Formula	Symmetry	Case	Functional	Remark	Result
Zn4Hg2SeTe5	Cm, monoclinic	neutral Zn monovacancy (site 3 of 4), 36 atoms per supercell, pure elements as reference	TM	doubtful: it includes the strain energy of another functional's geometry	defect formation energy 1.98 eV
CaPdIn6	P4/mmm	-	optPBE-vdW	-	volume per atom 26.8 Å³/atom
SnGe2SiSe8	P-4	neutral Sn-on-Si antisite, 48-atom cell	TM	-	theoretical widest DOS gap near the Fermi level E_F 1.937 eV; theoretical gap between the highest occupied and lowest unoccupied levels 1.937 eV
CoPtSe4	-	Ga substituting for Co in a sheet, 1 in 6	HSE06 hybrid DFT	-	density of states within about 0.4 eV of the Fermi energy 0.359 states/eV per atom
SnHf4Se8Te2	P3m1, trigonal	Sb atom occupying a Te lattice site (site 1 of 2), 1 out of 6	rVV10	-	density of states within about 0.4 eV of the Fermi energy 0.198 states/eV per atom
Y8P3Te4Se	R-3m, rhombohedral	La atom occupying an Y lattice site (next to 3 P and 3 Te), 1 out of 16	r2SCAN+SOC	doubtful: it includes the strain energy of another functional's geometry	substitutional energy -0.09 eV
Mo2SSe2Te	P-6m2	neutral Mo vacancy (next to 3 Se and 3 Te), 36-atom cell	r2SCAN+rVV10	doubtful	M_tot per cell 0.125 μ_B; largest atomic spin magnetic moment 0.037 μ_B
orthorhombic InS	-	Nb atom occupying an In lattice site, 1 out of 16	DFT (PBEsol)	-	lattice constant a 3.933 Å; unit cell dimension b 11.37 Å; lattice parameter c 3.927 Å; ⟨d⟩ from the doped site to its 4 NNs 2.458 Å; volumetric strain based on volume per atom -4.801 %
SrCaMgPSb	Cmc21	neutral Sr vacancy, 30-atom cell, from the pure elements	r2SCAN meta-GGA	-	defect formation energy 4.71 eV
HfCu2S2Se	C2/m, monoclinic	-	WC	-	theoretical electronic band gap 0.76 eV
GaAl3N4	Cc	neutral Al vacancy (site 2 of 3), 32-atom cell	r2SCAN+D4	-	M_tot per cell 3 μ_B; largest atomic spin magnetic moment 0.620 μ_B
Heusler HfNi2Al	Fm-3m	neutral Al-on-Ni antisite, 32-atom cell	HSE06 hybrid DFT	-	density of states within about 0.4 eV of the Fermi energy 0.465 states/eV per atom
Ir2Si	Pnma	(001) surface, 7.6 Å film	HSE06 hybrid DFT	-	work function 5.10 eV
ordered NiSe0.5S1.5	-	neutral Se monovacancy in a sheet, 36 atoms per supercell, pure elements as reference	DFT (PBEsol)	-	defect formation energy 0.67 eV
VTiO4 (110) surface	C2221, orthorhombic	4.6 Å thick	DFT (PBEsol)	-	E_vac − E_CBM 5.24 eV
Ca3Mg3In8	C2/m	neutral Mg vacancy (next to 6 In and 2 Mg), 28-atom cell, from the pure elements	MACE-MPA-0 (machine-learned potential)	-	defect formation energy 0.45 eV
Y5Te	P4/mmm, tetragonal	P atom occupying a Te lattice site, 1 out of 4	HSE06 hybrid DFT	doubtful: it includes the strain energy of another functional's geometry	substitutional energy 0.45 eV
SnPb3S4	C2/m, monoclinic	-	r2SCAN+SOC	doubtful: it includes the strain energy of another functional's geometry	E_f -0.52 eV per atom
SnSiO3	R-3, rhombohedral	neutral O interstitial, 30 atoms per supercell, pure elements as reference	HSE06 hybrid DFT	doubtful: it includes the strain energy of another functional's geometry	defect formation energy -0.69 eV
AlGaSrSe4 (101) surface	P4/nbm, tetragonal	7.2 Å thick	r2SCAN meta-GGA	-	surface energy γ 0.62 J m-2
CoAc4Cl5 (100) surface	Immm, orthorhombic	8.0 Å thick	vdW-DF2	-	valence band maximum below the vacuum level 3.20 eV
Co2NiAgAl4	Cmmm	-	HSE06 hybrid DFT	doubtful: it includes the strain energy of another functional's geometry	E_f -0.35 eV per atom
CdZn4S3Se2	I-4m2	(100) surface, 5.9 Å film	DFT (PBEsol)	-	valence band maximum below the vacuum level 5.47 eV
zinc-blende GaP	F-43m, cubic	Se atom occupying a Ga lattice site, 1 out of 16	HSE06 hybrid DFT	-	theoretical gap between the highest occupied and lowest unoccupied levels 0.634 eV; M_tot per cell 1 μ_B; largest atomic spin magnetic moment 0.316 μ_B
CaGa2Al	Pnma	(001) surface, 5.6 Å film	BEEF-vdW	-	theoretical electronic band gap 0.00 eV
SrAgBi	Pnma	-	DFT (PBEsol)	-	E_f -0.62 eV per atom
CrMoW (100) surface	P4/nmm, tetragonal	4.6 Å thick	DFT (PBEsol)	-	surface energy γ 3.81 J m-2
PtNb2Si2	P4/mbm, tetragonal	neutral Nb monovacancy, 30 atoms per supercell, pure elements as reference	PET-MAD-S 1.6 (machine-learned potential)	-	defect formation energy 1.62 eV
Sn5Au3Ni3La3Sb	P1, triclinic	pair in the close arrangement	r2SCAN+SOC	doubtful: it includes the strain energy of another functional's geometry	pair binding energy (negative = bound) -0.001 eV
Zn5In2Te6Se2	Cm	-	r2SCAN meta-GGA	-	volume per atom 29.6 Å³/atom
Zn3Ta (0001) surface	P63/mmc, hexagonal	6.7 Å thick	HSE06 hybrid DFT	-	work function 4.28 eV
Se3S5	P1, triclinic	-	r2SCAN+D3(BJ)	-	isotropic shear modulus μ (Hill approximation) 8.88 GPa; Hill-averaged Young's modulus 22.11 GPa; highest phonon frequency at q = 0 for the cell used in the calculation 542.7 1/cm; mixing energy relative to Se and S in the C2/c structure 26.97 meV per atom; Poisson's ratio (Hill) 0.245